First-principles data

Formula & Case & Theory & Remark & C_Q(¹⁷O) [MHz] \\
\hline
InGaZnO4 (amorphous) & O atom (bonded to 2 Ga and 2 Zn; 3.49 Å from the defect) at an O vacancy (charge +2; the missing O was bonded to 1 Ga and 2 Zn; nearest metals Zn at 2.6 Å, Zn at 2.8 Å, Zn at 2.9 Å, Ga at 2.9 Å and Ga at 3.5 Å) & LAK on r2SCAN geometries & such values missed their lab check; a learned potential made the glass & 3.00 \\